compound; symmetry; case; method; remark; result
tin zinc hydride (Sn2ZnH6); #139; -; r2SCAN; -; density of states at the Fermi level 0.110 states/eV per atom
TaSnS4; P2/m; -; r2SCAN+D3(BJ); -; density of states at the Fermi level 0.469 states/eV per atom
tetragonal As2BaNi2; -; -; r2SCAN; -; density of states at the Fermi level 0.700 states/eV per atom
BrCoS; #59; -; optB88-vdW; -; density of states at the Fermi level 0.204 states/eV per atom
Y-Ag compound YAg5; #191; -; AM05; -; density of states at the Fermi level 0.488 states/eV per atom
I3In4Sb3; #10; (001) plane strained biaxially by -0.75%; PBEsol; -; "density of states at the Fermi level 0.326 states/eV per atom; energy relative to the unstrained cell 0.532 meV/atom; mean in-plane stress, positive in tension -0.352 GPa"
CoTe; P63/mmc; +0.75% biaxial strain in the (0001) plane; PBE; -; "density of states at the Fermi level 0.871 states/eV per atom; energy relative to the unstrained cell 1.330 meV/atom; mean in-plane stress, positive in tension 1.565 GPa"
Fe-Co-Pd compound Fe2CoPd; #123; -; LDA; -; "density of states at the Fermi level 1.032 states/eV per atom; spin polarisation near the Fermi level -48.87 %; largest spin moment on one atom 2.589 μB"
AsBrCr2; #156; pressure: 4 GPa; LDA; -; "density of states at the Fermi level 0.712 states/eV per atom; mean Fermi velocity 2.407 10⁵ m/s; spin polarisation near the Fermi level 26.99 %; largest spin moment on one atom 1.961 μB"
Ge2NbSi2TaTi2; #25; (010) plane strained biaxially by +1%; PBEsol; -; density of states at the Fermi level 0.500 states/eV per atom
Ti3Ni3SiGe2; P-62m; -; revPBE; -; density of states at the Fermi level 0.667 states/eV per atom
AlGaSe2Te; #160; -; r2SCAN+D3(BJ)-ATM; -; density of states at the Fermi level 0.238 states/eV per atom
Ge2InScTe5; #156; (0001) plane strained biaxially by +1%; r2SCAN+rVV10; -; density of states at the Fermi level 0.066 states/eV per atom
AsBPSb; #160; keeping the TlBPAs lattice; PBE; -; "density of states at the Fermi level 0.429 states/eV per atom; mean Fermi velocity 5.587 10⁵ m/s"
lanthanum nickel zinc sulfide (La2NiZnS6); #148; -; BLYP; -; density of states at the Fermi level 0.360 states/eV per atom
TiCu; P-6m2; -; PBEsol; -; "density of states at the Fermi level 1.100 states/eV per atom; mean Fermi velocity 2.935 10⁵ m/s"
GeNiPtSi; #4; +3% (100) biaxial strain, out-of-plane dimension fixed; WC; -; density of states at the Fermi level 0.390 states/eV per atom
tungsten carbide (WC2); #180; -; LDA; -; density of states at the Fermi level 0.312 states/eV per atom
SSeSn; #186; -; LDA+SOC; -; density of states at the Fermi level 0.380 states/eV per atom
barium monosilicide (BaSi); #63; -; LDA; -; density of states at the Fermi level 0.384 states/eV per atom
Mn-Pt compound Mn3Pt; #194; -; r2SCAN; -; density of states at the Fermi level 0.435 states/eV per atom
L12 Cu3Pd; -; -; PBE; doubtful; "density of states at the Fermi level 0.454 states/eV per atom; mean Fermi velocity 6.046 10⁵ m/s"
BrMn2P; #156; -; TPSS; -; "density of states at the Fermi level 0.425 states/eV per atom; mean Fermi velocity 1.839 10⁵ m/s; spin polarisation near the Fermi level -31.08 %; largest spin moment on one atom 3.753 μB"
MoNbS2Se2; #156; -; PBE+D3(BJ); -; density of states at the Fermi level 0.498 states/eV per atom